Crystal; System; Functional; Remark; Result
HCOOH adsorbed on Ru(0001) precovered with 2.9 CH2CHCH2 per nm²; 1.02 nm² cell; rev-vdW-DF2; -; "net Bader charge on the adsorbate -0.14 e; work function change on adsorption -0.21 eV; highest harmonic wavenumber of the adsorbate 2975 cm-1"
atomic H adsorbed on Al-terminated Al3Ta(110) precovered with 15.8 Ta per nm²; 1.4 nm² cell; rev-vdW-DF2; -; "net Bader charge on the adsorbate -0.56 e; work function change on adsorption 0.08 eV; highest harmonic wavenumber of the adsorbate 1268 cm-1"
CH₃ on Rh(211) precovered with C5HF6O2 (hfac) at 1.7 per nm²; 1.78 nm² cell, hfac: hexafluoroacetylacetonate; rev-vdW-DF2; "the layer has a lower arrangement that the search missed; the search may have missed a lower arrangement of the layer"; "net Bader charge on the adsorbate -0.12 e; work function change on adsorption -0.10 eV; highest harmonic wavenumber of the adsorbate 3030 cm-1"
Mo(CH₂CHCHCH₂)₃ on Mo(110) with 1.7 preadsorbed CH₂CHCHCH₂ per nm²; slab area 1.75 × 10⁻¹⁴ cm² per cell; rev-vdW-DF2; -; "net Bader charge on the adsorbate -2.97 e; work function change on adsorption -0.45 eV; highest harmonic wavenumber of the adsorbate 3036 cm-1"
MgCp2 adsorbed on bare monoclinic ZrO2(-111); molecularly adsorbed at 0.75 per nm²; r2SCAN+rVV10; partly dissociated, with a bond stretched by over 18%; "net Bader charge on the adsorbate 0.33 e; vacuum level shift on adsorption -0.12 eV"
Ru(CO) adsorbed on the Al/Ru-terminated RuAl(110) surface; -; rev-vdW-DF2; some starts fell apart, so it may be short-lived; "net Bader charge on the adsorbate -1.30 e; work function change on adsorption (one adsorbate per 1.01 nm²) 0.00 eV; highest harmonic wavenumber of the adsorbate 1437 cm-1"
hexafluorobutadiene adsorbed on bare In0.5Ga0.5As(110); coverage 0.69 per nm², intact; r2SCAN+rVV10; the alloy is an ordered stand-in; "net Bader charge on the adsorbate -0.93 e; vacuum level shift on adsorption 0.41 eV"
adsorbed SiH₄ on the Si-terminated CoSi₂(111) slab with a preadsorbed iPr-dad coverage of 0.7 nm⁻²; 1.49 nm² cell, iPr-dad: 1,4-diisopropyl-1,4-diazabutadiene; rev-vdW-DF2; -; "net Bader charge on the adsorbate -0.03 e; work function change on adsorption 0.05 eV; highest harmonic wavenumber of the adsorbate 2171 cm-1"